First-principles data

V6CrCo in Cmmm, No. 65 / DFT (r2SCAN) / universal anisotropy index 2.7
Sr2NiIr3Ge4 in P-4m2, No. 115 / DFT (r2SCAN) / universal anisotropy index 0.58
Ir5In2B4 in Cm / DFT (r2SCAN) / universal anisotropy index 1.4
Ba2RhO4 in I41/acd, No. 142 / DFT (r2SCAN) / universal anisotropy index 0.24